Calculated properties

Al7BN8 in Cm, monoclinic, Co on the B site, chemically ordered alloy
functional: HSE06
dNN(Co–N) at q = -2: 2.11 Å
Co dopant offset from the lattice site at q = -2: 0.16 Å